1. Cs3SrAs2O6 (space group P-3m1): r2SCAN Sr-site Vzz 1.24 ×10²¹ V/m², Sr quadrupolar asymmetry parameter ηQ 0.00, abs(CQ) for Sr 9.12 MHz, highest ν_NQR(Sr) 1.52 MHz, As-site Vzz -13.9 ×10²¹ V/m², As quadrupolar asymmetry parameter ηQ 0.00
2. Mn3Fe2SiC (space group Cmcm): r2SCAN Si-site Vzz -2.64 ×10²¹ V/m², Si quadrupolar asymmetry parameter ηQ 0.76, C-site Vzz -0.77 ×10²¹ V/m², C quadrupolar asymmetry parameter ηQ 0.82
3. HgCsTe (space group No. 71): r2SCAN+rVV10 occupation n_5p per Te atom 5.1, Te 5p-band center vs. VBM (occupied states) -1.86 eV
4. wurtz-stannite GaCd2AgSe4: r2SCAN+rVV10 linear pressure coefficient of Eg 41.0 meV/GPa, calculated V(dE_g/dV) -2.31 eV, calculated volume deformation potential of the minimum direct band gap -2.31 eV, K 56.4 GPa